With DFT-HSE06, we obtain for the (100) ordered InP0.5As0.5 surface (space group Pca21, no. 29) (10.9 Å slab) a calculated band gap of 1.11 eV.

With DFT-HSE06, we obtain for a (11-20) film of ZnAlPS (about 13 Å thick (on the ordered crystal's own axes), with Sb for the outermost P) a calculated band gap of 2.25 eV.

Calculations on a neutral vacant Ga site (Va_Ga) (5-fold site) in Ba2Zn4Ga3Ge (space group C222, no. 21) (30-atom supercell, elemental reference states) with PET-MAD-S 1.6 (machine-learned potential) yield a defect formation energy of 1.42 eV.

Calculations on TiMoNi4Si9 (space group Cm) with DFT (LDA) yield a density of states within about 0.4 eV of the Fermi level of 0.422 states/eV per atom.

With DFT-PBEsol, we obtain for FrNa2Bi (space group Pmmn) a lowest optical phonon at the zone centre (negative if imaginary) of 28.67 cm⁻¹.

Calculations on cobalt ditelluride (CoTe2) (space group C2/m, no. 12) with DFT-HSE06 (remark: doubtful: it includes the strain energy of another functional's geometry) yield an energy of formation of -0.16 eV per atom. In the lab, CoTe2 (Pnnm) shows a formation enthalpy of -19.5 kcal/mol (measured at 603-723 K, corrected to 298 K with estimated heat capacity change, emf cell).

With DFT-PBEsol, we obtain for AgAuGa2Se4 (space group I-4) an energy of formation of -0.35 eV per atom.

Calculations on a Mn-for-Ti substitution (Mn_Ti) in TiNbSi2As2 (space group P4mm, no. 99) (1 out of 4) with OFR2 yield a density of states within about 0.4 eV of the Fermi level of 0.324 states/eV per atom, a spin polarisation near the Fermi level of 7.54 %, a net spin moment of the cell of 1.679 μB and a largest spin moment on one atom of 2.207 μB.

With PET-OMAD-S (machine-learned potential), we obtain for a neutral Si vacancy (3-fold site) in Sr3Si5 (space group P31m) (48-atom cell, Si-rich) a defect formation energy of 1.89 eV.

Calculations on ScCr2Ga4 (space group I4/mmm, no. 139) with MACE-MPA-0 (machine-learned potential) yield a volume of 14.9 Å³ per atom.

Calculations on Fe3Pd4Ni2 (space group C2/m) with SevenNet-0 (machine-learned potential) yield a bulk modulus of 156 GPa.

With DFT-PBEsol, we obtain for ordered Ba2Si0.5Ge0.5 (space group R-3m, no. 166) an energy of formation of -0.40 eV per atom.

With PBE0-1/3, we obtain for an O-for-F substitution (O_F) in Cs2KCuF6 double perovskite (1 out of 24) (remark: doubtful: the run may have ended in a false, metastable or unconverged electronic or spin state) a calculated widest gap near the Fermi level of 3.209 eV and a calculated gap between filled and empty levels of 0.000 eV.

With DFT-r2SCAN, we obtain for the (11-20) Be2Hf surface (space group P6/mmm, no. 191) (5.7 Å slab) a surface energy of 2.68 J/m².

With PBEsol+D3(BJ), we obtain for a 2D slab of Bi2O2BrI (space group P4mm, no. 99) (1L nanosheet) a calculated smallest direct gap of 1.958 eV.

Calculations on a Br-for-Cl substitution (Br_Cl) in Sr2HFCl2 (space group P-4m2, no. 115) (1 out of 16) with DFT-PBEsol yield a substitution energy of 0.47 eV.